Simulation summary

We ran an independent-particle absorption spectrum (r2SCAN, shifted to HSE06's gap) on Ba3Ga2N4 [Pnna] (gap: HSE06, wavelength: 589, thickness: 500) and found that its computed offset of the absorption edge above Eg is 0.28 eV, its optical constant n at 589 nm is 2.60 and its birefringence Δn at 589 nm is 0.080.
When GeICl [P2_1/m] (gap: HSE06, wavelength: 589, thickness: 500) is calculated with an independent-particle absorption spectrum (r2SCAN, shifted to HSE06's gap), the computed offset of the absorption edge above Eg is 0.05 eV and the birefringence Δn at 589 nm is 1.612.
When BiScKr2F6 [Fm-3m] (gap: HSE06, wavelength: 193, thickness: 500) is calculated with an independent-particle absorption spectrum (r2SCAN, shifted to HSE06's gap), the computed offset of the absorption edge above Eg is 0.00 eV, the polarization-dependent absorption edge shift is 0.00 eV, the α at λ = 193 nm is 0.00 per μm, the theoretical maximum solar cell efficiency for a film 500 nm thick is 0.0 %, the optical constant n at 193 nm is 2.02 and the birefringence Δn at 193 nm is 0.000.
We ran an independent-particle absorption spectrum (r2SCAN, shifted to HSE06's gap) on T2-MgAl2C2 (gap: HSE06, wavelength: 589, thickness: 500) and found that its computed offset of the absorption edge above Eg is 1.34 eV, its polarization-dependent absorption edge shift is 0.01 eV, its α at λ = 589 nm is 0.00 per μm, its theoretical maximum solar cell efficiency for a film 500 nm thick is 0.1 %, its optical constant n at 589 nm is 2.76 and its birefringence Δn at 589 nm is 0.251.
When Sn2(BO3)Br [P321] (gap: HSE06, wavelength: 589, thickness: 500) is calculated with an independent-particle absorption spectrum (r2SCAN+rVV10, shifted to HSE06's gap), the computed offset of the absorption edge above Eg is 0.23 eV, the polarization-dependent absorption edge shift is 0.02 eV, the α at λ = 589 nm is 0.00 per μm, the theoretical maximum solar cell efficiency for a film 500 nm thick is 1.2 %, the optical constant n at 589 nm is 2.28 and the birefringence Δn at 589 nm is 0.116.
We ran an independent-particle absorption spectrum (r2SCAN, shifted to G0W0's gap) on Na16PdO7 [Fm-3m] (gap: G0W0, wavelength: 589, thickness: 500) and found that its computed offset of the absorption edge above Eg is 0.10 eV, its optical constant n at 589 nm is 2.11 and its birefringence Δn at 589 nm is 0.000.
When InSn2SbO8 [C2/m] (gap: HSE06, wavelength: 589, thickness: 500) is calculated with an independent-particle absorption spectrum (r2SCAN, shifted to HSE06's gap), the computed offset of the absorption edge above Eg is 0.69 eV, the optical constant n at 589 nm is 1.99 and the birefringence Δn at 589 nm is 0.071.
When ordered Ga0.5Al0.5Sb [P3m1] (gap: own, wavelength: 589, thickness: 500) is calculated with r²SCAN, the computed offset of the absorption edge above Eg is 0.27 eV, the computed Kane energy EP of the lowest direct interband transition is 4.47 eV, the polarization-dependent absorption edge shift is 0.35 eV, the α at λ = 589 nm is 11.24 per μm, the theoretical maximum solar cell efficiency for a film 500 nm thick is 12.1 % and the optical constant n at 589 nm is 4.27.
When HfZrO2Se2 [R3] (gap: G0W0, wavelength: 589, thickness: 500) is calculated with an independent-particle absorption spectrum (r2SCAN, shifted to G0W0's gap), the computed offset of the absorption edge above Eg is 0.46 eV, the optical constant n at 589 nm is 2.81 and the birefringence Δn at 589 nm is 0.000.
We ran an independent-particle absorption spectrum (r2SCAN, shifted to HSE06's gap) on cesium hexafluorotantalate(V) [R-3] (gap: HSE06, wavelength: 589, thickness: 500) and found that its computed offset of the absorption edge above Eg is 0.06 eV and its polarization-dependent absorption edge shift is 0.01 eV.
We ran r2SCAN+rVV10 on KTlTe3 [Cc] (gap: own, wavelength: 2000, thickness: 500) and found that its computed offset of the absorption edge above Eg is 0.29 eV, its computed Kane energy EP of the lowest direct interband transition is 0.49 eV, its polarization-dependent absorption edge shift is 0.13 eV, its α at λ = 2000 nm is 0.00 per μm and its theoretical maximum solar cell efficiency for a film 500 nm thick is 24.6 %.
When actinium trichloride [P6_3/m] (gap: HSE06, wavelength: 589, thickness: 500) is calculated with an independent-particle absorption spectrum (r2SCAN, shifted to HSE06's gap), the computed offset of the absorption edge above Eg is 0.49 eV, the polarization-dependent absorption edge shift is 0.19 eV, the α at λ = 589 nm is 0.00 per μm, the theoretical maximum solar cell efficiency for a film 500 nm thick is 0.0 %, the optical constant n at 589 nm is 1.84 and the birefringence Δn at 589 nm is 0.032.